Calculated properties

Crystal & Case & Functional & Remark & Result \\
\hline
non-crystalline In-Ga oxide of metal composition In:Ga = 3:1 & O atom (bonded to 1 In and 2 Ga; 3.83 Å from the defect) at an O vacancy holding two H (charge +2; as one H on metal and a hydroxyl; the missing O was bonded to 3 In; nearest metals In at 1.8 Å, In at 2.2 Å, In at 2.3 Å, In at 3.7 Å and In at 3.7 Å) & r2SCAN & such values missed their lab check; a learned potential made the glass & quadrupole coupling C_Q of ¹⁷O 5.79 MHz; field-gradient asymmetry η 0.18 \\
amorphous mixed oxide of indium, gallium and zinc in the atomic proportions 1:2:1 & O atom (bonded to 3 Ga; 3.82 Å from the defect) at an O vacancy (charge +2; the missing O was bonded to 3 Ga; nearest metals Ga at 2.5 Å, Ga at 2.6 Å, Ga at 2.8 Å, Zn at 3.5 Å and Ga at 3.6 Å) & LAK on r²SCAN geometries & such values missed their lab check; a learned potential made the glass; includes a lasting rearrangement of the glass & quadrupole coupling C_Q of ¹⁷O 5.40 MHz \\
amorphous In-Ga-Zn oxide (In:Ga:Zn = 2:1:1) & O atom (bonded to 1 In, 1 Ga and 1 Zn at 1.81 to 2.06 Å), defect-free, quenched sample 2 & HSE06 on r²SCAN geometries & such values missed their lab check; a learned potential made the glass & quadrupole coupling C_Q of ¹⁷O 4.28 MHz \\
amorphous InGaZnO4 (cooled at 3 K/ps) & O atom (bonded to 1 Ga and 3 Zn; 2.89 Å from the defect) at an O vacancy holding one H (charge -1; as H on metal; the missing O was bonded to 1 Ga and 2 Zn; nearest metals Ga at 1.8 Å, Zn at 2.0 Å, Zn at 2.7 Å, Ga at 3.0 Å and Ga at 3.3 Å) & HSE06 on r²SCAN geometries & such values missed their lab check; a learned potential made the glass; metals trap two of the electrons, and in HSE06 such forms are almost never as stable as charge +1; includes a lasting rearrangement of the glass & quadrupole coupling C_Q of ¹⁷O 2.37 MHz \\
a-Ga₂O₃ & O atom (bonded to 4 Ga at 1.83 to 2.24 Å), quenched sample no. 3, free of defects & r²SCAN with semicore states & such values missed their lab check; a learned potential made the glass & quadrupole coupling C_Q of ¹⁷O -4.22 MHz \\
amorphous mixed oxide of indium, gallium and zinc in the atomic proportions 5:1:3 & O atom (bonded to 1 In and 3 Zn at 2.01 to 2.14 Å), quenched sample no. 2, free of defects & LAK on r²SCAN geometries & such values missed their lab check; a learned potential made the glass & quadrupole coupling C_Q of ¹⁷O 2.38 MHz \\
non-crystalline In-Zn oxide of metal composition In:Zn = 1:5 & O atom (bonded to 4 Zn; 2.82 Å from the defect) at an O vacancy holding one H (charge +1; as H on metal; the missing O was bonded to 1 In and 3 Zn; nearest metals Zn at 1.9 Å, Zn at 2.0 Å, In at 2.4 Å, Zn at 2.8 Å and Zn at 3.1 Å) & HSE06 on r²SCAN geometries & such values missed their lab check; a learned potential made the glass & quadrupole coupling C_Q of ¹⁷O 1.69 MHz \\
amorphous mixed oxide of indium, gallium and zinc in the atomic proportions 1:3:2 & O atom (bonded to 3 Ga; 2.98 Å from the defect) at an O vacancy (charge 0; the missing O was bonded to 3 Ga; nearest metals Ga at 1.4 Å, Ga at 1.7 Å, Ga at 1.9 Å, Zn at 3.5 Å and Zn at 3.5 Å) & r2SCAN & such values missed their lab check; a learned potential made the glass & quadrupole coupling C_Q of ¹⁷O 5.80 MHz; field-gradient asymmetry η 0.54 \\